DFT results

According to PBEsol + spin-orbit coupling, HfGeS in P4/nmm has a superconducting T_c for a Coulomb pseudopotential of 0.10 of 0.00 K and a superconducting T_c for a Coulomb pseudopotential of 0.16 of 0.00 K.

According to r2SCAN meta-GGA, dhcp Cu has a superconducting T_c for a Coulomb pseudopotential of 0.10 of 0.00 K and a superconducting T_c for a Coulomb pseudopotential of 0.16 of 0.00 K.

According to PBEsol + spin-orbit coupling, InTe in Fm-3m has a superconducting T_c for a Coulomb pseudopotential of 0.10 of 2.6 K and a superconducting T_c for a Coulomb pseudopotential of 0.16 of 1.2 K.

At the r2SCAN meta-GGA level, ZrRh4Zn2Al in P4/mmm shows a superconducting T_c for a Coulomb pseudopotential of 0.10 of 0.00 K and a superconducting T_c for a Coulomb pseudopotential of 0.16 of 0.00 K.

According to r2SCAN meta-GGA, Ta5Mo4Mn in P4/mmm has a superconducting T_c for a Coulomb pseudopotential of 0.10 of 0.00 K and a superconducting T_c for a Coulomb pseudopotential of 0.16 of 0.00 K.

At the r2SCAN meta-GGA level, Heusler ScNi2In shows a superconducting T_c for a Coulomb pseudopotential of 0.10 of 0.15 K and a superconducting T_c for a Coulomb pseudopotential of 0.16 of 0.00 K.

At the r2SCAN meta-GGA level, ZrCu4Zn in No. 216 shows a superconducting T_c for a Coulomb pseudopotential of 0.10 of 0.00 K and a superconducting T_c for a Coulomb pseudopotential of 0.16 of 0.00 K.

At the PBEsol + spin-orbit coupling level, 1T-ZrTe2 in No. 164 shows a superconducting T_c for a Coulomb pseudopotential of 0.10 of 0.36 K and a superconducting T_c for a Coulomb pseudopotential of 0.16 of 0.00 K.

At the r2SCAN meta-GGA level, Sr3ZnIn in No. 63 shows a superconducting T_c for a Coulomb pseudopotential of 0.10 of 0.00 K and a superconducting T_c for a Coulomb pseudopotential of 0.16 of 0.00 K.

At the r2SCAN meta-GGA level, Y8Si11 in Imm2 shows a superconducting T_c for a Coulomb pseudopotential of 0.10 of 0.39 K and a superconducting T_c for a Coulomb pseudopotential of 0.16 of 0.00 K.

According to r2SCAN meta-GGA, ZrIn2 in No. 141 has a superconducting T_c for a Coulomb pseudopotential of 0.10 of 0.00 K and a superconducting T_c for a Coulomb pseudopotential of 0.16 of 0.00 K.

At the r2SCAN meta-GGA level, Sc3Rh4In in No. 166 shows a superconducting T_c for a Coulomb pseudopotential of 0.10 of 0.00 K and a superconducting T_c for a Coulomb pseudopotential of 0.16 of 0.00 K.

At the r2SCAN meta-GGA level, Co3Al9Si in No. 194 shows a superconducting T_c for a Coulomb pseudopotential of 0.10 of 0.00 K and a superconducting T_c for a Coulomb pseudopotential of 0.16 of 0.00 K.

At the r2SCAN meta-GGA level, SrAg2 in Imma shows a superconducting T_c for a Coulomb pseudopotential of 0.10 of 0.00 K and a superconducting T_c for a Coulomb pseudopotential of 0.16 of 0.00 K.

According to PBEsol + spin-orbit coupling, MgPt5P in P4/mmm has a superconducting T_c for a Coulomb pseudopotential of 0.10 of 0.00 K and a superconducting T_c for a Coulomb pseudopotential of 0.16 of 0.00 K.

At the r2SCAN meta-GGA level, Cu7Ag in No. 123 shows a superconducting T_c for a Coulomb pseudopotential of 0.10 of 0.00 K and a superconducting T_c for a Coulomb pseudopotential of 0.16 of 0.00 K.